Computed values

[r²SCAN-D4//ωB97X-D3(BJ)] gas-phase dissociative electron attachment e⁻ + GaMeBr2 → GaMeBr⁻ + Br (remark: not checked against measurements): thermochemical threshold energy at 0 K = 1.93 eV
[ωB97M-V//ωB97X-D3(BJ)] the gas-phase dissociative electron attachment e⁻ + YCl2I → YClI⁻ + Cl (remark: not checked against measurements): thermochemical threshold energy at 0 K = 3.64 eV